Simulation summary

Al3Ir2NiTiZr2 (Amm2, No. 38) was studied in DFT-r2SCAN, where its nearest neighbours (Ni–Al) equals 2.43 Å, its nearest neighbours (Ir–Al) equals 2.67 Å, its nearest neighbours (Ti–Ir) equals 2.67 Å and its nearest neighbours (Zr–Ir) equals 2.76 Å. Within GW (G0W0@r2SCAN), In4CdP4S (R3m, No. 160) is found to have a calculated least direct gap of 1.35 eV, a quasiparticle weight at valence top of 0.76, a quasiparticle weight at conduction bottom of 0.78, a calculated band gap with spin-orbit coupling of 1.32 eV and a calculated least direct gap with spin-orbit coupling of 1.32 eV. Ra3CeSe7 (radium cerium selenide) (Imm2, No. 44) was studied in r2SCAN+rVV10, where its calculated least direct gap equals 1.02 eV and its calculated band gap with spin-orbit coupling equals 0.79 eV. Within r2SCAN+rVV10, RbFeS2 (rubidium iron sulfide) (C2/c, No. 15) is found to have a mean electron mass of 4.70 electron masses.